## face-centered cubic Pt(111)/tetragonal Zr2Si(001) junction, fit 2
r2SCAN+rVV10 results
ideal work of separation: 5.65 J/m^2
smallest cross-interface atomic separation: 2.59 Å
work function of Pt minus that of Zr2Si: 1.76 eV

## R-3m TlBiS2(01-12) on P63/mmc MoSe2(0001)
r2SCAN+rVV10 results
ideal work of separation: 0.234 J/m^2
smallest cross-interface atomic separation: 3.28 Å
dipole-induced potential shift at the interface: -0.0152 eV

## P4/mmm MnPt(110) on Im-3m W(110)
r2SCAN+rVV10 results
ideal work of separation: 4.57 J/m^2
smallest cross-interface atomic separation: 2.58 Å
work function of MnPt minus that of W: -0.366 eV

## orthorhombic Ir2Si(010)/cubic GeTe(110) junction
r2SCAN+rVV10 results
remark: this method failed a lab check: work of separation
ideal work of separation: 1.95 J/m^2